Formula & Symmetry & Case & Theory & Remark & Result \\
\hline
beta-trisilicon tetranitride & - & P–O complex (P$_\text{Si}$–O$_\text{i}$), charge -1, Cs symmetry, local vibrational mode: the highest of 2 found about its light atoms, mainly a stretch of P-O & r²SCAN & may lie within the host's longitudinal optical band & mode kinetic energy fraction on the defect O 0.60; mode kinetic energy fraction on the defect P 0.32; angle of the mode eigenvector to the crystallographic c axis at the defect's oxygen atom 90 degrees \\
quartz (silicon(IV) oxide) & P3$_2$21 & C–N complex (C$_\text{O}$–N$_\text{O}$), charge 0, C1 symmetry, local vibrational mode: the 2nd highest of 2, shared by the defect's C and N, in a phonon gap & r²SCAN & - & mode kinetic energy fraction on the defect C 0.31; mode kinetic energy fraction on the defect N 0.21; modal KE fraction (nearby O, higher value of 2) 0.14; modal KE fraction (nearby O, lower value of 2) 0.08; kinetic energy fraction of the mode localized on a Si neighbor at 1.75 Å from the defect N 0.07; kinetic energy fraction of the mode localized on a Si neighbor at 1.88 Å from the defect C 0.05 \\
diamond cubic Si & Fd-3m & interstitial F next to interstitial O, charge -1, Cs symmetry, local vibrational mode: the 2nd highest of 2 & r²SCAN & - & fraction of the mode's kinetic energy on a Si atom 1.65 Å from the defect's O atom (larger fraction of 2 such atoms) 0.34; kinetic energy fraction of the mode localized on the smaller contributor of the 2 Si neighbors at 1.65 Å from the defect O 0.33; mode kinetic energy fraction on the defect O 0.30; vibration angle of the defect's O atom from a ⟨111⟩ direction 11 degrees \\
monoclinic hafnium(IV) oxide & P2$_1$/c & Nb–H complex (Nb$_\text{Hf}$–H$_\text{i}$), charge 0, C1 symmetry, local vibrational mode: the 2nd highest of 3 & r²SCAN & - & mode kinetic energy fraction on the defect H 0.95; fraction of the mode's kinetic energy on one O atom 2.11 Å from the defect H atom 0.03 \\
4H-carborundum & P6$_3$mc & Ti–N complex (Ti$_\text{Si}$–N$_\text{i}$), 4H polytype, charge -1, Cs symmetry, local vibrational mode: the 3rd highest of 4, mostly of atoms other than the defect's N & r²SCAN & - & kinetic energy fraction of the mode localized on a C neighbor at 1.38 Å from the defect N 0.76; modal KE fraction (nearby Si, higher value of 2) 0.10; modal KE fraction (nearby Si, lower value of 2) 0.09 \\
wurtzite gallium mononitride & - & Mn–H complex (Mn$_\text{Ga}$–H$_\text{i}$), charge 0, C3v symmetry, local vibrational mode: the 2nd highest of 3, a bend or wag of H across its bond to N, 2-fold degenerate & r²SCAN & may lie within the host's longitudinal optical band & mode kinetic energy fraction on the defect H 0.42; fraction of the mode's kinetic energy on one N atom 1.02 Å from the defect H atom 0.28 \\
zincite (zinc monoxide) & - & F–N complex (F$_\text{O}$–N$_\text{O}$), charge 0, Cs symmetry, local vibrational mode: the 3rd highest of 4, in a phonon gap & r²SCAN & - & mode kinetic energy fraction on the defect F 0.81; kinetic energy fraction of the mode localized on a Zn neighbor at 2.11 Å from the defect F 0.05; kinetic energy fraction of the mode localized on a Zn neighbor at 2.12 Å from the defect F 0.04; angle of the mode eigenvector to the crystallographic c axis at the defect's fluorine atom 88 degrees \\
monoclinic zirconium(IV) oxide & - & Cl–H complex (Cl$_\text{O}$–H$_\text{i}$), charge 0, at a 3-fold site of O, C1 symmetry, local vibrational mode: the 3rd highest of 3 & r²SCAN & - & mode kinetic energy fraction on the defect H 0.91; fraction of the mode's kinetic energy on one O atom 2.32 Å from the defect H atom 0.04 \\
CuAu-I ordered In$_{0.5}$Ga$_{0.5}$As & P$\bar{4}$m2 & Si–H complex (Si$_\text{Ga}$–H$_\text{i}$), In and Ga in alternate (001) planes (the real alloy is mostly random), charge 0, Cs symmetry, local vibrational mode: the 5th highest of 5, an asymmetric As-Si-As stretch & r²SCAN & - & mode kinetic energy fraction on the defect Si 0.82; fraction of the mode's kinetic energy on an As atom 2.41 Å from the defect's Si (larger fraction of 2 such atoms) 0.08; kinetic energy distribution (KED) fraction for the more weakly contributing of 2 As atoms located 2.41 Å from the defect Si 0.08; angle of the mode eigenvector to the crystallographic c axis at the defect's silicon atom 90 degrees \\
α-Al2O3 & R-3c & C on Al's site next to Cl on O's site, charge +2, C1 symmetry, local vibrational mode: the 3rd highest of 3, mostly of atoms other than the defect's C & r²SCAN & - & KE(O)/KE(mode) for O at 1.29 Å from defect C (maximum over 3 such atoms) 0.33; fraction of the mode's kinetic energy on an O atom 1.29 Å from the defect's C (2nd largest fraction among 3 such atoms) 0.33; proportion of the vibrational mode's kinetic energy carried by an O neighbour 1.29 Å away from the C of the defect (3rd greatest share of 3 such neighbours) 0.33 \\
c-diindium trioxide & - & vacancy–H complex (V$_\text{O}$–H$_\text{i}$), charge +1, C1 symmetry, local vibrational mode: the highest of 3 & r²SCAN & the H fills the vacancy & mode kinetic energy fraction on the defect H 0.96; vibration angle of the defect's H atom from a ⟨110⟩ direction 18 degrees \\
β-gallium sesquioxide & C2/m & substitutional N impurity at the O site (N$_\text{O}$), charge +2, at a 3-fold site of O, C1 symmetry, local vibrational mode: the only one, mainly a stretch of O-N & r²SCAN & - & mode kinetic energy fraction on the defect N 0.56; fraction of the mode's kinetic energy on one O atom 1.37 Å from the defect N atom 0.43 \\
germanium-I & - & In–H complex (In$_\text{Ge}$–H$_\text{i}$), at the measured lattice, charge 0, Cs symmetry, local vibrational mode: the highest of 3, mainly a stretch of Ge-H & r²SCAN & the cell may be too small & mode kinetic energy fraction on the defect H 0.99; vibration angle of the defect's H atom from a ⟨111⟩ direction 7 degrees \\
cubic Y2O3 & Ia-3 & Al on Y's site next to interstitial H, charge +1, C1 symmetry, local vibrational mode: the 3rd highest of 6, a bend or wag of H across its bond to O & r²SCAN & the structure may be metastable in r2SCAN & mode kinetic energy fraction on the defect H 0.93; fraction of the mode's kinetic energy on one O atom 0.98 Å from the defect H atom 0.03; vibration angle of the defect's H atom from a ⟨110⟩ direction 4 degrees \\